DFT results

Compound & System & Theory & Remark & Segregation energy of Ca from the film's middle, negative if favorable [eV per Ca] \\
\hline
vacuum-separated Hf0.5Zr0.5O2 (001) slab containing 6 cation planes and constructed from the non-centrosymmetric orthorhombic structure (space group Pca2_1) & polar axis ∥ c, Hf–Zr alternating planes, 1×2 cell, 2(OH⁻ on +P face + H⁺ on −P face), 1 Ca on Hf and 1 V_O per 53 Å² cell, dopants at the −P surface, in its outermost cation layer & r²SCAN+rVV10 & this method missed its lab check; includes a rearrangement of a face with the dopants in the middle & -1.118 \\